First-principles data

Compound	Space group	Case	Method	Remark	Activation energy of diffusion at a fixed vacancy concentration [eV]
vanadium aluminum carbide (V₂AlC)	P6₃/mmc	Sn diffusion by exchange with a vacancy, on Al's site, paired with a vacancy of Al	r²SCAN	this method missed its lab check	0.46
hafnium carbide (HfC)	Fm3̄m	Ir diffusion by exchange with a vacancy, on C's site, paired with a vacancy of C	RPBE on r²SCAN geometries	the same calculation in r2SCAN missed its lab check	2.73
RhSi	Pnma	Zn migration by the vacancy mechanism, on Si's site, paired with a vacancy of Si, axes b < a < c	optB86b-vdW on r²SCAN geometries	the same calculation in r2SCAN missed its lab check	0.62
WSi2	I4/mmm	Cd migration by the vacancy mechanism, on Si's site, paired with a vacancy of Si	r²SCAN	this method missed its lab check; may not be converged with the cell's size	0.94
dinickel silicide (Ni₂Si)	Pnma	Re diffusion by exchange with a vacancy, on Ni's site, paired with a vacancy of Ni, axes b < a < c	PBEsol on r²SCAN geometries	the same calculation in r2SCAN missed its lab check	1.65
Ni₂Al₃	P3̄m1	Sn diffusion by exchange with a vacancy, starting from Sn on Ni's site and a vacancy of Ni, whose lowest pair has Sn moved to Al's site	RPBE on r²SCAN geometries	the same calculation in r2SCAN missed its lab check; an upper bound	1.19
niobium nitride (NbN)	P6̄m2	Ca diffusion by exchange with a vacancy, on Nb's site, paired with a vacancy of Nb	PBEsol on r²SCAN geometries	the same calculation in r2SCAN missed its lab check; a structure wasn't relaxed in its final electronic state	2.43
Nb₄N₃	I4/mmm	K diffusion by exchange with a vacancy, on Nb's site, paired with a vacancy of Nb	RPBE on r²SCAN geometries	the same calculation in r2SCAN missed its lab check	3.26
V2N	P-31m	Ta migration by the vacancy mechanism, on V's site, paired with a vacancy of V	r²SCAN	this method missed its lab check	2.56
zirconium carbide (ZrC)	Fm3̄m	Cr diffusion by exchange with a vacancy, on Zr's site, paired with a vacancy of Zr	optB86b-vdW on r²SCAN geometries	the same calculation in r2SCAN missed its lab check; a lower path may be missing	3.69
molybdenum phosphide (MoP)	P6̄m2	Rh diffusion by exchange with a vacancy, on P's site, paired with a vacancy of P	r²SCAN	this method missed its lab check; an upper bound	1.55
niobium carbide (NbC)	Fm3̄m	Pd diffusion by exchange with a vacancy, on Nb's site, paired with a vacancy of Nb	PBEsol on r²SCAN geometries	the same calculation in r2SCAN missed its lab check; the ideal crystal is unstable in this method	3.95
titanium silicon carbide (Ti₃SiC₂)	P6₃/mmc	K diffusion by exchange with a vacancy, on Si's site, paired with a vacancy of Si	r²SCAN	this method missed its lab check	0.92
TiSi2	Fddd	Co migration by the vacancy mechanism, starting from Co on Si's site and a vacancy of Si, whose lowest pair has Co moved to Ti's site, axes a < b < c	optB86b-vdW on r²SCAN geometries	the same calculation in r2SCAN missed its lab check; an upper bound	0.24
NbB2	P6/mmm	Ta migration by the vacancy mechanism, on Nb's site, paired with a vacancy of Nb	r²SCAN	this method missed its lab check; the ideal crystal is unstable in this method	6.17
ScAl	Pm3̄m	Mg diffusion by exchange with a vacancy, on Sc's site, paired with a vacancy of Sc	RPBE on r²SCAN geometries	the same calculation in r2SCAN missed its lab check; the whole cell distorts, so it may depend on the cell's size; an upper bound	1.35
nickel disilicide (NiSi₂)	Fm3̄m	Sn diffusion by exchange with a vacancy, on Si's site, paired with a vacancy of Si	optB86b-vdW on r²SCAN geometries	the same calculation in r2SCAN missed its lab check; an upper bound	0.83
rhodium aluminide (RhAl)	Pm3̄m	Au diffusion by exchange with a vacancy, on Al's site, paired with a vacancy of Al	r²SCAN	this method missed its lab check	2.76
molybdenum monocarbide (MoC)	P6̄m2	Au diffusion by exchange with a vacancy, on Mo's site, paired with a vacancy of Mo	PBEsol on r²SCAN geometries	the same calculation in r2SCAN missed its lab check	2.64
niobium trialuminide (NbAl₃)	I4/mmm	Ta diffusion by exchange with a vacancy, on Al's site, paired with a vacancy of Al	r²SCAN	this method missed its lab check; an upper bound	0.98
NbSi2	P6222	Li migration by the vacancy mechanism, on Si's site, paired with a vacancy of Si	RPBE on r²SCAN geometries	the same calculation in r2SCAN missed its lab check	0.69
titanium carbide (TiC)	Fm3̄m	Sn diffusion by exchange with a vacancy, on C's site, paired with a vacancy of C	r²SCAN	this method missed its lab check	2.78
Mo₃Al	Pm3̄n	Sc diffusion by exchange with a vacancy, on Mo's site, paired with a vacancy of Mo	optB86b-vdW on r²SCAN geometries	the same calculation in r2SCAN missed its lab check; an upper bound	3.06
tantalum nitride (TaN)	P6̄2m	Sc diffusion by exchange with a vacancy, on Ta's site, paired with a vacancy of Ta	PBEsol on r²SCAN geometries	the same calculation in r2SCAN missed its lab check; may not be converged with the cell's size	4.31